bare (100) face of TiN, reaction RuO4 → RuO3* + O* at a full inhibitor layer of acetylacetone (enol) (bound by Hacac → C5H7O2* + ½ H2; 3.4 per nm²), at a gas pressure of 10 Pa, in a 1.78 nm² simulation cell
functional: transition-state theory on optB88-vdW//r2SCAN+rVV10
remark: not checked against measurements; each molecule is taken to wait as the bound ion; from a constrained structure, not a true saddle; the rate leaves out the wait in a deeper state, so may be far too fast; the top may be a constrained point on the way into the layer; with estimated vibrations
log10 of the reverse rate constant in s⁻¹ (250 °C): -8.4
log10 of the reaction probability per collision (250 °C): -0.2

low quartz (SiO$_{2}$), complex of magnesium replacing silicon and arsenic replacing silicon, charge 0, spin 1/2, about C1 symmetry, nucleus: As with 4 O at 1.62 to 1.70 Å, part of the defect, 4.19 Å from the atom with the most spin
functional: PBEsol on HSE06 geometries
remark: HSE06, which gave the structure, may spread the hole too far; the isotropic part lacks core polarization; in a test radical the isotropic part was over 25% off the all-electron value
isotropic ⁷⁵As hyperfine coupling a: -2.39 MHz
axial ⁷⁵As hyperfine coupling b (A∥ = a + 2b): 0.11 MHz

amorphous oxide of In and Ga in the atomic ratio 1:1, In atom (neighbours O at 2.11, 2.17, 2.20, 2.22, 2.22 and 2.22 Å; nearest metal Ga at 3.02 Å; 5.08 Å from the defect) at an O vacancy (charge +1; the missing O was bonded to 1 In and 2 Ga; nearest metals Ga at 1.8 Å, Ga at 1.9 Å, In at 2.3 Å, In at 3.5 Å and Ga at 3.6 Å)
functional: DFT-r2SCAN
remark: not checked against measurements; a learned potential made the glass; this method's Ga and In couplings were 30 to 70% too small in two measured radicals; the isotropic part lacks core polarization; this form is never the stable one in HSE06
isotropic ¹¹⁵In hyperfine coupling: 53.2 MHz
principal ¹¹⁵In hyperfine value (smallest in size): 51.1 MHz
principal ¹¹⁵In hyperfine value (middle in size): 51.3 MHz
principal ¹¹⁵In hyperfine value (largest in size): 57.2 MHz

saturated AlN(10-10) with one Al–NH$_{2}$ bond per topmost Al and one N–H bond per topmost N, band of the skeletal bend at N bonded to two C and Hf (mixed with the rock of CH3 bonded to C; antisymmetric Hf-N stretch of N bonded to two C and Hf; one mode per cell) at the reacting site after the step N-H* + Hf(NEtMe)4 → N-Hf(NEtMe)3* + HNEtMe, simulation cell of 0.9 nm²
functional: DFT-PBEsol
remark: the product may have lower forms
harmonic wavenumber: 532 cm-1

InGaZnO4 (P2/m), Sb on Ga's site, Ga and Zn ordered in rows, charge +2, atom: O with 1 Ga at 1.95 Å, 1 Sb at 2.05 Å and 2 Zn at 2.10 Å, 2.1 Å from the defect
functional: PBEsol ΔSCF on r2SCAN geometries
remark: such values missed their lab check
core-level O 1s binding-energy shift (relative to the same site in the perfect crystal): 1.63 eV
core-level O 1s binding-energy shift (relative to the mean over O's sites in the perfect crystal): 1.73 eV

amorphous Si3N4 with 4.3 NH2 and 4.3 NH per nm², reaction N-H* + MoCl5 → N-MoCl4* + HCl at a full inhibitor layer of HCOOH (bound by HCOOH + NH2* → CHO2* + NH3; 4.3 per nm²), less one molecule per cell,, 1.16 nm² cell, gas at 10 Pa
functional: transition-state theory on r2SCAN+rVV10
remark: not checked against measurements; its edge-sharing tetrahedra may be unusually reactive; one patch of a glass that a learned potential made; the slab has a lower form; with estimated vibrations
log10 of the net rate per site in s⁻¹, ignoring competing reactions (250 °C): -0.9
log10 of the net rate per site in s⁻¹, ignoring competing reactions (400 °C): -0.8
log10 of the net rate per site in s⁻¹, ignoring competing reactions (550 °C): -0.8

O-deficient Si-doped monoclinic Hf$_{0.5}$Zr$_{0.5}$O$_{2}$ (P21/c), 3.12% of cations replaced by Si and 1.56% of O sites vacant without charge compensation, zero external stress, random alloy modelled by one Zr$_{16}$Hf$_{15}$SiO$_{63}$ SQS
functional: r2SCAN+rVV10
effective coordination number of Si: 4.9
mean bond length of Si: 1.778 Å
effective coordination number of Hf: 6.7
mean bond length of Hf: 2.124 Å
effective coordination number of Zr: 6.4
mean bond length of Zr: 2.135 Å

Hf1 O4 Zr1 (P-1), antimony replacing hafnium, atomically ordered alloy
functional: DFT-r2SCAN
Bader charge of the Sb atom (defect charge +1): 3.06 e
Bader charge of the Sb atom (defect charge -1): 2.08 e

Rh (Fm-3m), bound vacancy–helium pair, exposed to He at a partial pressure of 1 bar, vacancy population equilibrated, in the absence of compound formation
functional: PBEsol on rescaled r2SCAN geometries
remark: not checked against measurements
log10 of the solubility in He atoms per host atom (100 °C): -56.1
log10 of the solubility in He atoms per host atom (400 °C): -33.8
log10 of the solubility in He atoms per host atom (800 °C): -23.4

gaseous InCl3(CO), name: carbonyltrichloroindium
functional: PBE0-D3(BJ)//ωB97X-D3(BJ)
remark: not checked against measurements
vertical ionization energy: 11.03 eV
adiabatic ionization energy: 10.42 eV
vertical electron affinity: 0.72 eV

amorphous oxide of In and Ga in the atomic ratio 2:1, O atom (bonded to 2 In and 1 Ga; 3.65 Å from the defect) at an O vacancy (charge +2; the missing O was bonded to 1 In and 2 Ga; nearest metals Ga at 2.3 Å, Ga at 2.4 Å, In at 2.4 Å, Ga at 3.1 Å and Ga at 3.1 Å)
functional: LAK on r2SCAN geometries
remark: such values missed their lab check; a learned potential made the glass; the structure isn't a minimum in HSE06; includes a lasting rearrangement of the glass; the sign means little, as η is near 1
quadrupole coupling C_Q of ¹⁷O: 4.65 MHz

elementary step CHCCHCHC* + * → CCHCHC* + CH* on Ni(111)
functional: harmonic transition-state theory on r2SCAN+rVV10//rev-vdW-DF2
remark: the same calculation in rev-vdW-DF2 missed its lab check on barriers
log10 of the forward rate constant in s⁻¹ (200 °C): 1.9
log10 of the forward rate constant in s⁻¹ (300 °C): 3.8
log10 of the forward rate constant in s⁻¹ (400 °C): 5.1
log10 of the backward rate constant in s⁻¹ (300 °C, per site at unit coverages): 7.3